First-principles data

Compound	Space group	Case	Theory	Remark	Ionization potential [eV]
MoSbOF₉(0 0 1) surface	P2₁/c	terminated by half a plane of F over half a plane of F and O, from the bulk band edges	r2SCAN+rVV10	-	10.58
Gd₃CuO₆(1 1̄ 0) surface	P1̄	terminated by O over O and O, from the bulk band edges	hybrid DFT (HSE06)	-	6.80
BaO3	Aea2	(100) surface, ending in O over BaO, from the bulk band edges	hybrid DFT (HSE06)	-	4.79
AgAuS₄(0 1 0) surface	P2/c	terminated by Ag over 2 S, from the bulk band edges	DFT (r2SCAN)	-	4.99
Ag2GaBSe4	I-4	(102) surface, ending in 2 Se over Ag2GaBSe, from the bulk band edges	hybrid DFT (HSE06)	-	6.01
Mg2HgSe3	Cc	(101) surface, ending in Mg2HgSe3 over Mg2HgSe3, from the bulk band edges	r2SCAN+rVV10	-	6.17
Ba₃P₁₄(0 1 0) surface	P2₁/c	terminated by half a plane of Ba over P, from the bulk band edges	DFT (r2SCAN)	-	4.10
Fe₃F₈·2H₂O(1 1 1) surface	P1̄	terminated by 2 H over O, half a plane of F and F, from the bulk band edges	r2SCAN+U	-	5.57
BaPt2S3	P41212	(100) surface, ending in Pt over S, from the bulk band edges	hybrid DFT (HSE06)	-	4.93
MgZnS₂(1 0 0) surface	Pna2₁	terminated by MgZnS₂ over MgZnS₂, from the bulk band edges	DFT (r2SCAN)	-	6.56
LiYSiO₄(0 1 1) surface	P2₁/c	terminated by Li over O, from the bulk band edges	DFT (r2SCAN)	-	6.05
AgAlSiSe₄(0 0 1) surface	I4̄	terminated by half a plane of Al over 2 Se, from the bulk band edges	hybrid DFT (HSE06)	-	6.33
half-Heusler TaRhSn(3 3 1) surface	-	terminated by half a plane of Ta over Sn, from the bulk band edges	DFT (r2SCAN)	-	4.71
Sr₃MoN₄(1 0 0) surface	C2/c	terminated by N over N and Sr, from the bulk band edges	hybrid DFT (HSE06)	-	4.90
Ba₂TiSe₄(1 0 1̄) surface	P2₁/m	terminated by Ba over Se, from the bulk band edges	hybrid DFT (HSE06)	-	4.75
Al7BN8	Cm	(021) surface, ending in N over Al4N3, from the bulk band edges	hybrid DFT (HSE06)	-	5.68
Si₂BAs(0 0 1) surface	I4̄2d	terminated by BAs over 2 Si, from the bulk band edges	hybrid DFT (HSE06)	-	5.19
Y₂Si₄CN₆(0 1 0) surface	P2₁/c	terminated by Si over 2 N, from the bulk band edges	hybrid DFT (HSE06)	-	4.66
LiCaSb(0 0 1) surface	Pnma	terminated by Li over Sb, from the bulk band edges	hybrid DFT (HSE06)	-	2.86
La(H2PO2)3·H2O	P-1	(1-10) surface, ending in H over H2O, PO, 2 H, O, PO, H, LaP and 2 O, from the bulk band edges	r2SCAN+rVV10	-	7.14
Ni(O₂)₂F₂(1 0 0) surface	Pca2₁	terminated by O over O and O, from the bulk band edges	r2SCAN+rVV10	-	6.53
BaAg₂SiSe₄(0 0 1) surface	I4̄2m	terminated by half a plane of Ag over 2 Se, from the bulk band edges	r2SCAN+rVV10	-	4.71
Ag₃SbF₁₂(1 1 0) surface	P1̄	terminated by F over F and 2 F, from the bulk band edges	hybrid DFT (HSE06)	-	9.19
Dy₂Co(SO₄)₂(TeO₃)₂(0 0 1) surface	P1̄	terminated by Dy over O, from the bulk band edges	r2SCAN+U	4f levels left out	7.00
Ca₄Ru₂O₉(1 0 0) surface	P2₁/c	terminated by half a plane of Ca over O and Ca, from the bulk band edges	DFT (r2SCAN)	-	2.94
mullite-type YMn₂O₅(1 0 0) surface	-	terminated by O over O and Y, from the bulk band edges	hybrid DFT (HSE06)	-	6.48
RbGdSe₂(101̄4) surface	R3̄m	terminated by Se over RbGd, from the bulk band edges	r2SCAN+rVV10	-	4.78
Sn₄Se₃S(1 0 1̄) surface	Pm	terminated by Sn over Sn and Se, from the bulk band edges	r2SCAN+rVV10	-	4.65
Ba₂SnS₄(0 1 0) surface	P2₁/c	terminated by S over S, from the bulk band edges	hybrid DFT (HSE06)	-	6.33
MgCdTe₂(112̄0) surface	R3m	terminated by MgCdTe₂ over MgCdTe₂, from the bulk band edges	hybrid DFT (HSE06)	-	5.96
GeF₂(1 1 0) surface	Pnma	terminated by Ge over F, from the bulk band edges	r2SCAN+rVV10	-	7.22
VO₂(1 1 0) surface	Pca2₁	terminated by O over V, from the bulk band edges	hybrid DFT (HSE06)	-	6.67